{"formula": "clean Cu(111) vs. amorphous HfO2 with 6.7 OH/nm²", "case": "initial uptake of tetrakis(tert-butoxo)hafnium after the inhibitor butanethiol (100 Pa; a full layer wherever it stays), precursor gas at 10 Pa", "xc": "transition-state theory on rev-vdW-DF2//r2SCAN+rVV10 (no better than guessing on published processes)", "remark": "this method missed its lab check on sticking probabilities; first steps on ideal surfaces, not a film's selectivity; one patch of a glass that a learned potential made; the limits are for a further step that takes 1 s or no time; this approach missed its lab check on selectivity; uptake on Cu(111) is rough; uptake on HfO2 is rough", "lower limit of log_10[R_uptake(Cu(111))/R_uptake(HfO2)] at 150 °C": -31.0, "lower limit of log_10[R_uptake(Cu(111))/R_uptake(HfO2)] at 250 °C": -24.8, "orders of magnitude by which uptake on Cu(111) is faster than on HfO2 at 150 °C, upper limit": -9.8, "orders of magnitude by which uptake on Cu(111) is faster than on HfO2 at 250 °C, upper limit": -7.4}
{"formula": "diamond cubic silicon", "case": "interstitial H atom next to a substitutional Pt dopant, charge 0, spin 1/2, about Cs symmetry, nucleus: H with 1 Pt at 1.62 Å, part of the defect, 1.62 Å from the atom with the most spin", "xc": "HSE06 hybrid DFT", "weakest principal component of the ¹H hyperfine interaction [MHz]": -8.32, "¹H principal hyperfine coupling constant (intermediate in magnitude) [MHz]": -10.3, "largest-magnitude eigenvalue of A(¹H) [MHz]": -15.3}
{"formula": "OH-terminated amorphous SiO2 (4.1 OH nm⁻²)", "case": "reaction O-[C3H9Si]* + MoO2Cl2 → O-MoOCl2(O[C3H9Si])* at a full inhibitor layer of (dimethylamino)trimethylsilane (bound by SiMe3(NMe2) + H* → SiC3H9* + C2H7N; 2.8 per nm²), 1.45 nm² surface unit cell", "xc": "ωB97M-V//r2SCAN+rVV10", "remark": "not checked against measurements; an unconfirmed saddle; one patch of a glass that a learned potential made; the slab has a lower form", "transition-state energy referenced to the reactants at infinite separation [eV]": 0.96, "energy barrier with respect to the adsorbed state [eV]": 1.44}
{"formula": "amorphous HfO2 with a surface OH density of 6.7 nm⁻²", "case": "N atom (in C8H25N4Sn; bonded to 2 C and Sn) of reacted Sn(NMe2)4 (turned into C8H25N4Sn (with H from the slab, on Hf and O)), coverage = 0.84/nm2", "xc": "HSE06 ΔSCF on r2SCAN+rVV10 geometries", "remark": "not checked against measurements; one small patch, and a learned potential made the glass; other products may be lower", "N 1s XPS peak shift in binding energy, referenced to the N site bonded to 2 C and Sn in the gas-phase TDMASn precursor [eV]": -0.86}
{"formula": "(33-62)[1-100] symmetric tilt grain boundary in hcp Ru", "xc": "r2SCAN meta-GGA", "distance from the center of the largest interstitial hole to the nearest nucleus [Å]": 2.03}
{"formula": "gaseous Co(acac)2", "case": "name: bis(acetylacetonato)cobalt", "xc": "ωB97X-D3(BJ)", "center-to-ligand Co-O separation [Å]": 1.948, "narrowest O–Co–O angle [degrees]": 96, "maximum O–Co–O valence angle [degrees]": 117}
{"formula": "the gas-phase reaction AlMe2Cl + NH3 → AlMe2(NH2) + HCl", "xc": "ωB97M(2)//PBE0-D3(BJ)", "remark": "not checked against measurements", "molar enthalpy of reaction, Δ_rH_m, at 298 K [kJ mol⁻¹]": 71.0}
{"formula": "Mo", "sg": "Im-3m", "case": "Mo vacancy at the ⟨100⟩ edge dislocation, Burgers vector ⟨100⟩, line along ⟨011⟩, glide plane (011), one defect per 8.9 Å of line", "xc": "DFT (PBEsol)", "core-centre distance of the minimum-energy site [Å]": 1.6}
{"formula": "adsorbate-free Si0.75Ge0.25(001)-(2×1) with its in-plane lattice constrained to that of Si (−1.0%)", "case": "reaction C (adatom) + Si (top layer) → C (top layer) + Si (adatom) (an adatom's exchange into the top layer), surface cell area 2.36 nm²", "xc": "r2SCAN+rVV10", "remark": "one random arrangement of the alloy", "lower bound on the imaginary mode frequency at the first-order saddle point [cm^-1]": 112}
{"formula": "free-standing Hf0.5Zr0.5O2 slab (parent phase: polar orthorhombic Pca21, orientation: (001), cation layers: 5)", "case": "adsorbate-free, polar axis c, Hf and Zr ordered in alternate layers, +/− faces defined by the as-cleaved polarization", "xc": "LDA on r2SCAN+rVV10 geometries", "remark": "not checked against measurements; the film left that phase as it relaxed, and what it became depends on the search", "surface excess energy per unit area relative to the parent crystal, averaged over both sides [J/m²]": 1.896, "energy difference E − Em (m: bulk monoclinic P21/c phase) [meV per cation]": 669.7, "vacuum level difference between the polar faces (positive minus negative) [eV]": 0.04}
{"formula": "bare Ru(0001) versus methylated amorphous SiO2 (a model of SiOCH), with 2.8 Si-CH3 and 1.4 OH per nm²", "case": "initial uptake of tricarbonyl(2,3-dimethylbutadiene)ruthenium after the inhibitor acetic acid (100 Pa; a layer with a one-molecule gap in each cell wherever it stays, which leaves SiOCH with none), precursor gas at 10 Pa", "xc": "transition-state theory on rev-vdW-DF2//r2SCAN+rVV10 (no better than guessing on published processes)", "remark": "this method missed its lab check on sticking probabilities; first steps on ideal surfaces, not a film's selectivity; one patch of a glass that a learned potential made; the limits are for a further step that takes 1 s or no time; the slab may have a lower form; this approach missed its lab check on selectivity; uptake on Ru(0001) is rough; uptake on SiOCH may be too low", "lower limit of log_10[R_uptake(Ru(0001))/R_uptake(SiOCH)] at 250 °C": -11.9, "lower limit of log_10[R_uptake(Ru(0001))/R_uptake(SiOCH)] at 350 °C": -10.0, "orders of magnitude by which uptake on Ru(0001) is faster than on SiOCH at 250 °C, upper limit": -9.5, "orders of magnitude by which uptake on Ru(0001) is faster than on SiOCH at 350 °C, upper limit": -7.6}
{"formula": "bare Co(0001)", "case": "reaction WCl5 → WCl4* + Cl*, 0.84 nm² cell", "xc": "r2SCAN+rVV10", "net Bader charge of the reacting W atom at the TS [e]": 1.57, "net Bader charge of the reacting Cl atom at the TS [e]": -0.57}